Simulation summary

r2SCAN run on Sn4Si3 (R3m, no. 160), +2% equibiaxial strain in (0001) finished: strain perpendicular to the (0001) plane = -0.894 %
HSE06 run on In2Al4As5Sb (P3m1, no. 156), +0.5% equibiaxial strain in (0001) finished: strain perpendicular to the (0001) plane = -0.230 %